DFT results

Crystal; Symmetry; Case; Method; Result
K2HgSnSe4; I-42m, no. 121; Mössbauer hyperfine parameters of 119Sn; r²SCAN+rVV10; "Sn Mössbauer shift δ (w.r.t. CaSnO3 or SnO2) 1.58 mm/s; nuclear quadrupole splitting of Sn 0.18 mm/s; electric field gradient Vzz at Sn -2.20 ×10²¹ V/m²; EFG asymmetry (Sn) 0.00"
CuAuZn4; C2/m, no. 12; -; r2SCAN; "Cu 3d orbital occupancy per atom 9.8; DOS-weighted average of E − EF over occupied Cu 3d states -3.33 eV; Au 5d orbital occupancy per atom 9.8; DOS-weighted average of E − EF over occupied Au 5d states -5.66 eV; Zn 3d orbital occupancy per atom 10; DOS-weighted average of E − EF over occupied Zn 3d states -8.01 eV"